Calculated properties

According to r2SCAN meta-GGA, AgFeHf2 (space group P4/mmm) has a total magnetic moment per atom of 0.00 μB/atom.
According to r2SCAN meta-GGA, Co3Mg2As (space group R-3m) has a total magnetic moment per atom of 0.00 μB/atom.
At the r2SCAN meta-GGA level, VTi4Ge3 (space group I4/mcm) shows a total magnetic moment per atom of 0.00 μB/atom.
At the r2SCAN meta-GGA level, AlZn2Y3 (space group P4/mmm) shows a total magnetic moment per atom of 0.00 μB/atom.